* CH on Si-terminated Mo5Si3(110): rev-vdW-DF2 shortest bond from adsorbate C to surface Si 1.95 Å, shortest bond from adsorbate C to surface Mo 2.09 Å, C-H bond length within the adsorbate 1.10 Å
* c-boron phosphide, chromium-on-boron substitution (Cr_B): r2SCAN with HSE06 band edges (remark: this method missed its lab check on levels) zero phonon line (hole capture at charge 0) 1.03 eV
* rock-salt scandium arsenide, after r2SCAN structural relaxation: HSE06 product ρλ of resistivity and mean free path (constant mean free path) 62.0 ×10⁻¹⁶ Ω m²
* Ti(CH3C(CH2)CH3)(CH3)Cl2 adsorbed on Al-terminated γ-TiAl(110): rev-vdW-DF2 (remark: some starts fell apart, so it may be short-lived) net Bader charge on the adsorbate -2.37 e, work function change on adsorption (one adsorbate per 1.37 nm²) 0.04 eV, highest harmonic wavenumber of the adsorbate 3011 cm-1
* molybdenum [Im-3m, no. 229], free-standing 1.1 nm thick (100) film, 7 layers of atoms, upper face decorated with ordered chlorine adatoms (10.1 nm⁻²), J ∥ [011], T = 300 K: r2SCAN (remark: not checked against measurements; its moments are unsure; the adsorbed atoms are so close that they probably repel and overlap; a lower magnetic state may have been missed) ballistic conductance per width 11.6 G₀/nm, ballistic conductance per cross-sectional area 0.814 ×10¹⁵ S/m², ratio to the bulk's ballistic conductance per area 0.708, ratio to the bulk's conductivity (at the same constant relaxation time) 0.342
* trimethyl(pyrrolidino)silane adsorbed on amorphous Si3N4 with 4.3 NH2 and 4.3 NH per nm², coverage 0.86 per nm², intact: r2SCAN+rVV10 (remark: one small patch, and a learned potential made the glass; the surface is metastable, as it has a lower form) deformation energy of the surface 0.01 eV, deformation energy of the adsorbate 0.01 eV, interaction energy of the deformed adsorbate and surface -0.85 eV, nonlocal dispersion term of the adsorption energy -0.50 eV
* a free-standing (110) film of 4 cation layers cut from non-polar orthorhombic (Pbcn) Hf0.5Zr0.5O2, indexed on a 5.0 × 5.7 × 5.2 Å cell, Hf and Zr in alternate planes, bare: HSE06 on r2SCAN+rVV10 geometries (remark: this method missed its lab check; the k-mesh can miss a band edge) ionisation energy (from the bulk band edge, mean of both faces) 7.62 eV
* 4H-silicon carbide, silver interstitial defect (Ag_i), spin magnetic moments of 1 and 0 μB in charge states 0 and -1, respectively, metastable in charge state 0: r2SCAN (remark: one charge is never the lowest (negative U); such values missed their lab check) emission width at 0 K (electron capture at charge 0) 0.37 eV, emission width at 0 K (hole capture at charge -1) 0.39 eV
* gaseous AsOCl2, name: dichlorooxoarsenic: binary-encounter-Bethe (BEB) theory on Hartree-Fock orbitals with an ωB97M-V threshold (remark: not checked against measurements; its ionization threshold is unsure) total electron-impact ionization cross section at 12 eV 0.118 Å², total electron-impact ionization cross section at 15 eV 0.901 Å², total electron-impact ionization cross section at 20 eV 3.17 Å², total electron-impact ionization cross section at 30 eV 6.47 Å², total electron-impact ionization cross section at 50 eV 9.29 Å², total electron-impact ionization cross section at 70 eV 9.94 Å²
* Co(0001) with adsorbed CNC(CH2)NC: optB88-vdW//rev-vdW-DF2 (remark: the same calculation in rev-vdW-DF2 missed its lab check) formation energy (against CH4(g), NH3(g) and H2(g)) 6.26 eV
* Si(001)-(2×1):H surface, band of the bend of H bonded to two Si (mixed with the bend of SiH bonded to two Si; the higher in wavenumber of 2 such; one mode per cell) at the reacting site after the step H* + H* → H2(g) (with both atoms from the first of two neighbouring top atoms that aren't dimerised (SiH-H and SiH-H); each site atom also has an outer H), simulation cell of 2.4 nm²: PBEsol (remark: not checked against measurements; the product may have lower forms) infrared intensity (per cell, field normal to the surface) 0.0 km/mol
* C at O's lattice site in an m-ZrO2(010) stack between TiN(001) electrodes, 3.1 Å from the electrode's outer plane at interface 1, in the monoclinic ZrO2, at a site bonded to 1 Ti + 2 Zr, 9.2×10¹³ per cm²: HSE06 (remark: one site in one model; the defect moves or rebonds away from this site; includes a wider rearrangement of the stack; not checked against measurements) formation energy at the electrode's Fermi level (against graphite and O2 molecules) 5.90 eV